Compound  System  Theory  Remark  Result
dissociative electron attachment to gas-phase CHF=CH giving H⁻ + C2HF  parent molecule: 2-fluorovinyl radical  CCSD(T)//ωB97X-D3(BJ)  not checked against measurements  thermochemical onset at 0 K 1.31 eV
w-AlN:Lu with Lu at 25% of cation sites  cell and ions relaxed to zero stress, single Al36Lu12N48 SQS cell  r2SCAN+rVV10  -  mean BEC of Al perpendicular to c 2.61 e; Z*_33(Al), mean, with axis 3 along c 2.72 e; mean BEC of Lu perpendicular to c 2.85 e; Z*_33(Lu), mean, with axis 3 along c 3.17 e; mean BEC of N perpendicular to c -2.67 e; Z*_33(N), mean, with axis 3 along c -2.83 e
tetragonal (P42/nmc) ZrO2 with Ca on 3.12% of the cation sites and compensating vacancies on 1.56% of the O sites  clamped to the polar phase's (111) plane at -1% biaxial strain, in its own lowest orientation, one quasi-random Zr31CaO63 cell  r²SCAN  the same calculation in r2SCAN+rVV10 missed its lab check  relative energy with respect to the ferroelectric Pca2_1 film 12.6 meV per formula unit
single Ru adatom on a pseudomorphic Al monolayer on Ru(0001)  -  RPBE  the same calculation in r2SCAN+rVV10 missed its lab check on metal adatoms; the added element's arrangement is assumed  E_ad, free-atom reference (negative for exothermic adsorption) -4.970 eV
amorphous oxide with a metal composition of In:Ga:Zn = 1:3:2  In atom (with a share of the trapped electrons; neighbours O at 2.08, 2.15, 2.25 and 2.36 Å; nearest metal In at 2.91 Å; 1.89 Å from the defect) at an O vacancy (charge 0; the missing O was bonded to 2 In, 1 Ga and 1 Zn; nearest metals In at 1.8 Å, In at 1.9 Å, Ga at 2.2 Å, Zn at 2.5 Å and Ga at 3.6 Å)  HSE06 on r2SCAN geometries  such values missed their lab check, which had only other elements; a learned potential made the glass  QCC C_Q for In-115 -249 MHz; η (EFG) 0.63
Sc-doped layered hexagonal AlN (25% of cation sites, layers held flat)  film constrained in plane to the (0001) net of the wurtzite phase, equibiaxial strain -2%, alloy modeled by one Al36Sc12N48 SQS  PBEsol  not checked against measurements  a 3.162 Å; lattice parameter c 4.544 Å
amorphous In-Ga-Zn oxide (In:Ga:Zn = 2:1:1)  O atom (bonded to 2 In and 2 Zn at 2.09 to 2.28 Å), defect-free, quenched sample 5  r²SCAN  such values missed their lab check; a learned potential made the glass  ¹⁷O quadrupolar coupling constant C_Q -4.35 MHz; η (EFG) 0.32
Mo(110)-(2×1) with 0.5 ML of O in threefold hollow sites  O atom (in CO; bonded to C) of reacted tricarbonyl(2,3-dimethylbutadiene)ruthenium (split into C8H10O2Ru (on Mo and O) and CO (on Mo)), coverage 0.89 × 10¹⁴ cm⁻²  r2SCAN ΔSCF on r2SCAN+rVV10 geometries  not checked against measurements; other products may be lower  O 1s core-level shift relative to O bonded to C in gas-phase Ru(dmbd)(CO)3, with the work function of the adsorbate-free surface added -2.71 eV; initial-state part of the O 1s shift (relative to O bonded to C in gaseous Ru(dmbd)(CO)3, after adding the adsorbate-free surface's work function) 0.25 eV; final-state (screening) part of the O 1s shift (relative to O bonded to C in gaseous Ru(dmbd)(CO)3, after adding the adsorbate-free surface's work function) -2.96 eV
fcc Ir(111) / ≈10 Å melt-quenched a-Ta2N / fcc Ir(111)  most stable of 3 small samples, bottom-up order, parallel close-packed rows, the two leads twinned  r2SCAN + Landauer transport  this method missed its lab check on sharp joins of pure metals; a learned potential made the glass  resistance–area product (RA) 3.51 fΩ m²; mean electron reflection probability 87.0 %; area-normalized Landauer conductance 0.2480 ×10¹⁵ S/m²
NH2⁺ + BCl2 + 2e⁻ fragmentation channel of gas-phase BCl2(NH2) under electron impact  -  CCSD(T)//ωB97X-D3(BJ)  not checked against measurements  thermochemical onset at 0 K 16.88 eV
bare Rh(111)  C atom (in C2H6Si; bonded to 3 H and Si; one of 2 alike) of reacted SiMe3Cl (split into C2H6Si (on Rh), CH3 (on Rh) and Cl (on Rh)), coverage 1.01 per nm²  r2SCAN on r2SCAN+rVV10 geometries  other products may be lower  Bader charge on C in the ground state -0.74 e; Bader charge of C with the core hole (hole charge included) -1.38 e; Bader electrons gained by the adsorbate upon core-hole creation (overestimates the charge transfer) 0.73; difference between the highest and lowest initial-state C 1s shifts of like atoms 0.12 eV
low-density amorphous InGaZnO4 (5.53 g/cm³)  O atom (neighbours Ga at 1.84 Å (which has 4 O), Zn at 1.96 Å (4 O), In at 2.15 Å (5 O)), pristine structure from quench run 4, 1 eV line broadening, absolute energy scale set by the measured peak of ZnO  r2SCAN with half a core hole  such values missed their lab check; a learned potential made the glass  leading-edge position of the O K-edge XAS at σ_abs = 0.25 Mb 531.70 eV; absorption-weighted mean photon energy ⟨E⟩ at the O K edge from 528 to 548 eV 538.79 eV; energy of the 1st of 4 peaks in the oxygen K-edge X-ray absorption spectrum 533.4 eV; energy of the 2nd of 4 peaks in the O K-edge XANES 538.2 eV; oxygen K-edge NEXAFS peak position (3rd peak out of 4) 540.5 eV; E_peak (O K-edge XAS, peak 4 of 4) 545.3 eV
a-SiO2 with 4.1 OH/nm²  etch step (*O)2SiF2 + HF(g) + H2O(g) → (*O)SiF3 + *OH + H2O(g) (HF breaking the Si-O back bond, with H2O as the proton's relay; once the site has reacted with 1 HF), bonded neighbors of one Si in the initial state: F (1.57 Å), F (1.57 Å), O (1.61 Å), O (1.61 Å), lateral cell area 1.45 nm²  transition-state theory on rev-vdW-DF2//r2SCAN+rVV10  r2SCAN+rVV10 missed its lab check on barriers; one patch of a glass that a learned potential made; one site of one small amorphous model; the surface is metastable, as it has a lower form  log10 of the rate coefficient in s⁻¹ for crossing the activation barrier from the adsorbed state, 25 °C -1.8; log10 of the rate coefficient in s⁻¹ for crossing the activation barrier from the adsorbed state, 250 °C 3.8; log10 of the rate coefficient in s⁻¹ for crossing the activation barrier from the adsorbed state, 600 °C 6.8
the reaction SiF3CH3* → SiF2CH3* + F* on Si-terminated tetragonal MoSi2(112)  -  harmonic transition-state theory on optB88-vdW//rev-vdW-DF2  the same calculation in rev-vdW-DF2 missed its lab check on barriers  log₁₀ of the forward rate constant k_f (s⁻¹) at 200 °C 1.1; log₁₀ of the forward rate constant k_f (s⁻¹) at 300 °C 3.0; log₁₀ of the forward rate constant k_f (s⁻¹) at 400 °C 4.4; log10(k_rev/s⁻¹) at 300 °C, per site at unit coverages -3.1; log10 of the reactive sticking probability at 300 °C -9.4
otherwise Cl-terminated Si(001)-(2×1)  reaction Si4H10(g) → Si2H5* + Si2H5* (dissociative adsorption) at the two atoms of one dimer (bare Si and bare Si), slab model with a 2.36 nm² lateral cell  r2SCAN+rVV10  -  zero-point vibrational contribution to the activation energy out of the adsorbed precursor state -0.04 eV; zero-point energy correction to the transition-state energy relative to the separated reactants 0.00 eV; ZPE shift of the initial-state adsorption energy (before reaction) 0.04 eV; zero-point vibrational contribution to the energy of reaction, with the separated reactants as the zero of energy and the product as the final state 0.09 eV
one Fe atom on a free-standing InSe monolayer missing one Se atom from its upper face  initial adsorption site, atom arriving from below  r2SCAN+rVV10  this method missed its lab check  atom height above the monolayer mid-plane -2.89 Å
layered hexagonal GaN (layers constrained to be planar) with 33.3% of all cations replaced by Sc, exclusively in alternate basal planes  supercell of Ga32Sc16N48, σ_ij = 0 for all components  HSE06 on r2SCAN+rVV10 geometries  not checked against measurements  total energy difference with respect to the wurtzite phase 223.0 meV per formula unit
substitutional nitrogen impurity (N_O) in amorphous In-Ga-Zn-O of composition In:Ga:Zn = 5:1:3  charge +1, as N bonded to an O, with O bonded to Ga at 1.82 Å, In at 2.20 Å, and N bonded to Zn at 1.96 Å, In at 2.19 Å, In at 2.19 Å  r²SCAN  a learned potential made the glass  bond length d(O-N) 1.475 Å; highest harmonic wavenumber of the defect with the host atoms frozen 924 cm-1; net Bader charge of that oxygen atom -0.94 e; net Bader charge of that nitrogen atom -0.81 e
gaseous SiF3(NH3)  name: amminetrifluorosilicon  PBE0-D3(BJ)//ωB97X-D3(BJ)  not checked against measurements  IE_v 8.29 eV; IE_ad 5.60 eV; E(neutral) − E(anion) with both at the neutral equilibrium geometry 0.58 eV; electron affinity (adiabatic, anion in loosely held pieces) 2.07 eV; anion VDE (anion is a weakly bound complex of fragments) 3.39 eV
vitreous Y2Si2O7  reaction Y-O + H2O → Y-OH + H-O of one molecule with one Y-O bond, attack at the Y of one YO7 unit, on a typical 2.31 Å bond whose leaving O is linked to 1 Si and 2 Y at 87° and 127° to it  transition-state theory on r2SCAN+rVV10  not checked against measurements; a learned potential made the glass; other bonds change too; the search is unsure in glasses with a metal; the highest of 2 saddles; the H passes by way of another atom; rough, as the saddle's unstable mode wasn't resolved; the attacked bond doesn't fully break; no tunnelling or back reaction  log10(r/s⁻¹) for the per-bond rate r at 400 °C and an equilibrium gas pressure of 1 bar -0.1; log10(r/s⁻¹) for the per-bond rate r at 900 °C and an equilibrium gas pressure of 1 bar 1.9
Bi substituting for Sn in free-standing monolayer 1T-SnS2  -  HSE06  the defect holds the carrier little better than the perfect sheet does; such values missed their lab check  trap level E_t − E_v (+2/+1) -0.29 eV; trap depth E_c − E_t (+2/+1) 2.82 eV; (+2/+1) transition level referenced to vacuum -7.74 eV
HfO2 + 6.25 at.% Sc (cation basis), orthorhombic Pbca, antipolar, with 1.56% of O sites empty to balance the dopant charge  epitaxial constraint: polar phase (001), biaxial strain -3%, orientation of lowest energy for this phase, 1 SQS, Hf30Sc2O63  r²SCAN  not checked against measurements  relative energy with respect to the ferroelectric Pca2_1 film -85.6 meV per formula unit
near-interface O vacancy with 2 N substituted for 2 O beside it, for amorphous HfO2 on amorphous In3GaZn2O8  z = 0.5 Å into amorphous In3GaZn2O8, with z = 0 at interface 1  HSE06  one site in one model; a metastable level; the glass itself may hold the carrier; a nearby site is lower; a lower state of another sort isn't counted; the defect moves or rebonds away from this site; includes a wider rearrangement of the stack; this method missed its lab check  Fermi level above the amorphous In3GaZn2O8 VBM at which charge states +2 and +1 have equal formation energy 2.02 eV
a-Ga-Zn-O (cation ratio Ga:Zn = 1:2)  Zn atom (neighbours O at 1.91, 1.91 and 2.03 Å; H at 1.71 Å; nearest metal Zn at 2.61 Å; 1.71 Å from the defect) at an O vacancy holding two H (charge 0; as two H on metals; the missing O was bonded to 1 Ga and 3 Zn; nearest metals Zn at 1.6 Å, Ga at 1.9 Å, Zn at 1.9 Å, Zn at 3.0 Å and Zn at 3.2 Å)  LAK ΔSCF on r2SCAN geometries  not checked against measurements; a learned potential made the glass  ΔBE(Zn 2p) relative to the Zn mean in the defect-free film -0.44 eV